First-principles data

| Formula | Symmetry | Case | Functional | Remark | Result |
|---|---|---|---|---|---|
| reactant complex of the gas-phase silylation Hf(N(CH3)2)3Cp + SiH4 → Hf(N(CH3)2)2(SiH3)Cp + HN(CH3)2 | - | spin singlet | ωB97X-D3(BJ) | - | Hf–N distance (bond broken in the reaction) 2.07 Å; Mayer bond order for the hafnium–nitrogen bond that undergoes cleavage in the reaction 1.01; H–Si distance (bond broken in the reaction) 1.48 Å; Mayer bond order for the hydrogen–silicon bond that undergoes cleavage in the reaction 0.94; hafnium–silicon distance for the bond that the reaction forms 4.95 Å; bond order (Mayer) of the Hf–Si bond formed on going from reactants to products 0.00 |
| carborundum | No. 216 | shear plane (001), shear direction [100], remaining stresses zero | DFT-r2SCAN | - | minimum Si–C distance at maximum stress among atoms that are neighbors in the unstrained crystal 1.82 Å; maximum Si–C bond length at peak stress (bonds as defined in the unstrained crystal) 2.09 Å |
| non-crystalline Ga₂O₃ | - | O atom (neighbours Ga at 1.89 Å (which has 3 O), Ga at 1.91 Å (4 O), Ga at 1.92 Å (4 O); 3.58 Å from the defect) at an O vacancy holding one H (charge 0; as H on metal; the missing O was bonded to 4 Ga; nearest metals Ga at 1.7 Å, Ga at 2.2 Å, Ga at 2.2 Å, Ga at 2.3 Å and Ga at 3.4 Å) | DFT-r2SCAN | not checked against measurements; a learned potential made the glass; this form is never the stable one in HSE06 | isotropic hyperfine interaction constant of the ¹⁷O nucleus -95.0 MHz; smallest-magnitude principal component of the oxygen-17 hyperfine interaction -83.0 MHz; intermediate-magnitude ¹⁷O A-tensor principal component -83.0 MHz; ¹⁷O hyperfine principal value (largest in magnitude) -118 MHz |
| polar o-phase (Pca21) Hf₀.₅Zr₀.₅O₂ (111) film with 10 layers of metal ions and vacuum on both sides | - | P_s along c, interleaved Hf and Zr atomic layers, each surface carrying 4 H₂O and the positive one donating 1 H⁺ to the negative one, counts per 45 Å² cell | r²SCAN+rVV10 | not checked against measurements | cation interlayer distance d_1,2, counted from the positive polar face 2.933 Å; cation interlayer distance d_2,3, counted from the positive polar face 2.940 Å; cation interlayer distance d_3,4, counted from the positive polar face 2.947 Å; cation interlayer distance d_4,5, counted from the positive polar face 2.948 Å; cation interlayer distance d_5,6, counted from the positive polar face 2.948 Å; cation interlayer distance d_6,7, counted from the positive polar face 2.949 Å |
| magnesium aluminium oxide spinel | No. 227 | Ru_Mg center | DD-RSH-CAM | less sure for a partly filled d or f shell; the carriers may be the host's own; a charge may not be stable; the host's gap may be too wide | (4+/3+) level relative to the valence band maximum 0.92 eV; (4+/3+) level's depth below the conduction band minimum 8.31 eV; (3+/2+) level relative to the valence band maximum 1.54 eV; (3+/2+) level's depth below the conduction band minimum 7.69 eV |
| amorphous In-Zn oxide (In:Zn = 5:1) | - | O atom (neighbours Zn at 1.93 Å (which has 4 O), Zn at 1.99 Å (4 O), In at 2.07 Å (6 O)), defect-free, quenched sample 2, 1 eV broadening, energy scale calibrated to ZnO's measured peak | r²SCAN with half a core hole | such values missed their lab check; a learned potential made the glass | O K-edge NEXAFS peak position (5th of 5) 545.8 eV |
| (CH3)3CNH2 adsorbed on Mo(110) precovered with 10.7 CO per nm² | - | 1.12 nm² cell | r²SCAN+rVV10//rev-vdW-DF2 | the same calculation in rev-vdW-DF2 missed its lab check on clean surfaces; it binds differently on the clean surface | adsorption energy difference from the bare surface (positive if weaker) 1.09 eV |
| Si₃H₈* + Cl* → SiH₃SiH₂SiH₂* + HCl* step on the (0001) surface of Ti₅Si₃ with mixed Si/Ti termination | - | - | rev-vdW-DF2 | not checked against measurements; the program warned about an electronic state; an adsorbate has partly split | energy of reaction with all species adsorbed separately 1.73 eV |